First-principles data

GeIn₃SbSe₇ (P3m1), ε_biax = -2.25% in the (0001) plane, all other strains zero
functional: rVV10
average nearest-neighbor distance ⟨dNN⟩: 2.762 Å
d_min(Ge–first shell): 2.818 Å
longest Ge bond length in the first coordination shell: 2.838 Å

HfTa₂C₃ (Immm)
functional: optB88-vdW
DOS within ~0.2 eV of EF: 0.277 states/eV per atom

ordered Sn₀.₃Si₀.₇ (R3m), ε_biax = -2.4% in the (0001) plane, all other strains zero
functional: PET-OMat-S (machine-learned potential)
total energy per atom referenced to zero strain: 14.54 meV/atom
mean in-plane stress (negative in compression): -4.167 GPa

cubic rubidium lead triiodide (Pm3̄m)
functional: RPBE
K0: 13 GPa